First-principles data

| Crystal | Symmetry | System | experiment | Method | Result |
|---|---|---|---|---|---|
| L10 NiFe | P4/mmm | -1.6% uniaxial strain along [001] | - | DFT (PBEsol) | lowest ω_opt(Γ) (< 0 if imaginary) 218.6 cm-1 |
| BaZrO3 | I4/mcm | on the lattice of SrZrO3 | unstrained BaZrO3 (cubic perovskite, Pm-3m): smallest direct gap = 5.3 eV (Gamma-Gamma) | SCAN | calculated lowest direct bandgap 3.939 eV |
| BST50 | #225 | [111] axis strained uniaxially by +3% | - | CHGNet 0.3.0 (machine-learned potential) | lowest ω_opt(Γ) (< 0 if imaginary) -216.8 cm-1 |
| HfHg2 | #227 | - | - | r2SCAN meta-GGA | lowest ω_opt(Γ) (< 0 if imaginary) -64.59 cm-1 |